DFT results

When ordered La2Se2.5S0.5 (#6) is calculated with HSE06 hybrid DFT, the average La-site bond length (6 nearest neighbors) is 3.034 Å.
When CaMgLaWO6 (#8) is calculated with r2SCAN meta-GGA, the average La-site bond length (6 nearest neighbors) is 2.417 Å.
We ran r2SCAN+D3(BJ) on BiIn2LaTe6 (Cm) and found that its average La-site bond length (6 nearest neighbors) is 3.210 Å.
We ran DFT (PBEsol) on Li2LaRhO4 (#10) and found that its average La-site bond length (6 nearest neighbors) is 2.361 Å.